Compound; System; Functional; Remark; Result
a-In–Ga–Zn–O with cation ratio In:Ga:Zn = 3:1:1; "O atom (neighbours In at 2.09 Å (which has 5 O), In at 2.17 Å (5 O), In at 2.19 Å (5 O); 2.44 Å from the defect) at an O vacancy (charge +2; the missing O was bonded to 4 In; nearest metals In at 2.3 Å, In at 2.4 Å, In at 2.5 Å, In at 2.6 Å and In at 3.6 Å)"; r²SCAN with half a core hole; "such values missed their lab check; a learned potential made the glass"; "shift of the onset of the O K-edge absorption (relative to the same atom without the defect) -0.52 eV; shift of the centroid of the O K-edge absorption (relative to the same atom without the defect) -0.39 eV"
amorphous InGaZnO₄ cooled from the melt at 3 K/ps; "Ga atom (bonded to 4 O; 3.33 Å from the defect) at an O vacancy holding two H (charge +2; as one H on metal and a hydroxyl; the missing O was bonded to 2 In and 1 Ga; nearest metals Ga at 1.9 Å, In at 2.0 Å, In at 2.3 Å, Ga at 3.3 Å and Zn at 3.6 Å)"; r2SCAN; "not checked against measurements; a learned potential made the glass; without the cell's charged background, about 0.2 eV higher per unit of positive charge; with the core hole its sign may differ"; "initial-state Ga 1s binding-energy shift (relative to its element's mean in the defect-free film) -0.02 eV; initial-state Ga 1s binding-energy shift (relative to the same atom without the defect) -0.08 eV"
initially bare Cu(111), after adding 9.1 Cl per nm²; one impact of a neutral 25 eV Ar atom, incident along the normal, on a line that passes 0.30 Å from Cu 0.5 Å below the top and 1.30 Å from Cu 2.5 Å below the top, slab at 0 K, depths below the host's highest atom, negative above it; r²SCAN molecular dynamics; one trajectory, not a mean; "kinetic energy of the projectile (at 40.9 fs) 2.39 eV; kinetic energy of the projectile (at 58.3 fs) 2.70 eV; kinetic energy of the projectile (at 76 fs) 2.87 eV; kinetic energy of the projectile (at 92.5 fs) 3.19 eV; kinetic energy of the projectile (at 108.9 fs) 3.33 eV; kinetic energy of the projectile (at 125.1 fs) 3.34 eV"
the reaction Ru(PhEt)(chd)* → Ru(cyclo[CH2CHCHCHCHCH])(PhEt)* + H* on Ru(0001) precovered with 5.0 O per nm²; 1.59 nm² cell, PhEt: ethylbenzene, chd: 1,3-cyclohexadiene; harmonic transition-state theory on optB88-vdW//rev-vdW-DF2; "the same calculation in rev-vdW-DF2 missed its lab check on clean surfaces' barriers; any barrier to entering the layer is left out; may be too fast, as any rise to the separated fragments isn't counted"; log10 of the reaction probability per collision from the gas (300 °C, if the layer doesn't block it) -0.6
borophosphosilicate glass (Si₂₈B₆P₄O₇₅, B:P:Si = 3:2:14); reaction Si-O + H2 → Si-H + H-O of one molecule with one Si-O bond, attack at the Si of one SiO4 unit, 1.61 Å bond taken as typical, leaving O shared by 2 Si with a bridging angle of 137°; PBE0-D3(BJ) on r²SCAN+rVV10 geometries; the glass is a bond-switching model; "computed gap of the cell at Γ (before the molecule comes) 7.73 eV; computed gap of the cell at Γ (with the molecule beside it, before it reacts) 7.80 eV; computed gap of the cell at Γ (at the transition state) 7.31 eV; computed gap of the cell at Γ (in the product) 7.78 eV"
monoclinic hafnium dioxide; lanthanum atom occupying a hafnium lattice site, charge 0, spin 1/2, about C1 symmetry, nucleus: La with 7 O at 2.24 to 2.44 Å, part of the defect, 2.36 Å from the atom with the most spin; r²SCAN on HSE06 geometries; the isotropic part lacks core polarization; "isotropic ¹³⁹La hyperfine coupling a 144 MHz; axial ¹³⁹La hyperfine coupling b (A∥ = a + 2b) 45.0 MHz"
H₂S on unterminated Ge(111)-(2×2) adatom/rest-atom surface; adsorbed as the whole molecule, 0.60 per square nanometre; RPBE-D3//r²SCAN+rVV10; "the same calculation in r2SCAN+rVV10 missed its lab check; at best metastable, as a reacted form is lower in r2SCAN+rVV10"; adsorption energy (negative if bound) -0.28 eV
reaction Mo(N(CH3)2)4(g) + 8 N2O(g) → Mo(s) + 8 CO(g) + 12 H2(g) + 10 N2(g); -; RPBE//rev-vdW-DF2; this method missed its lab check, putting depositions too far uphill; "electronic reaction energy -8.01 eV; reaction free energy with each gas at 1 bar (200 °C) -25.21 eV; reaction free energy with each gas at 1 bar (300 °C) -28.12 eV; reaction free energy with each gas at 1 bar (400 °C) -31.06 eV"